Computed values

DFT (r2SCAN) run on interstitial O near the interfaces of HfO2 over SiO2 on Si(110), 3.5 Å into the amorphous HfO2 from interface 3, the second interface of SiO2 with HfO2, bonded to 1 Hf + 1 Si at charge 0, bonded to 2 Hf + 1 Si at charge -2 (remark: one site in one model; shallow levels aren't counted; its depth differs with its charge) finished: stable charge q for EV ≤ EF ≤ EC of Si = -2 e
DFT (r2SCAN) run on B on Si's site near the interface of SiO2 on Si(001) (model 3), at a depth of 1.8 Å in the Si from interface 1 (remark: one site in one model; shallow levels aren't counted) finished: stable charge q for EV ≤ EF ≤ EC of Si = -1 e